First-principles data

r²SCAN predicts that W3Co2Al (P2/c) has a heat of formation of -0.11 eV/atom.
r2SCAN+U predicts that RbLiFe2O4 (rubidium lithium iron oxide) (P-62c, No. 190) has a V/N of 15.8 Å^3/atom.
r2SCAN+rVV10 gives Ir3Pt2P2 (iridium platinum phosphide) (C2/c, No. 15) a computed electronic band gap of 0.00 eV.
r2SCAN+rVV10 predicts that RhAu3Sb2 (Pbam) has a heat of formation of -0.01 eV/atom.
r2SCAN+rVV10 gives Bi2WO7 (bismuth tungsten oxide) (C2, No. 5) a theoretical density of 8.58 g/cc, a decomposition energy (negative if stable) of 69 meV per atom and a cohesive energy E_c of 4.99 eV/atom.
r²SCAN predicts that CuZr2O5 (copper zirconium oxide) (P2_1/c, No. 14) has a magnetic moment per atom of 0.00 Bohr magnetons per atom.
r2SCAN+rVV10 gives Cu3VS3 (copper vanadium sulfide) (P6_3/mmc, No. 194) a heat of formation of -0.30 eV/atom.
r²SCAN gives intermetallic PrPtSn (F-43m, No. 216) (remark: 4f moments left out) a site magnetic moment (max.) of 0.12 μ_B, a μ_0M_s of 0.09 T, a spin polarization ratio at the Fermi energy (absolute value) of 63 % and an energy advantage of parallel spin alignment over the best alternative arrangement of 5 meV per magnetic atom.
r2SCAN+rVV10 predicts that RuWO5 (ruthenium tungsten oxide) (C2, No. 5) has a magnetic moment per atom of 0.00 Bohr magnetons per atom.
r²SCAN predicts that Mg2MnAl2 (I4/mmm) has a bulk elastic modulus of 64 GPa.
r²SCAN gives the (100) face of Cs2SiSb2 (Ibam, No. 72) a γ_surf of 0.15 J/m2.
r²SCAN gives CoNi5Si3 (cobalt nickel silicide) (Pnma, No. 62) a computed electronic band gap of 0.00 eV.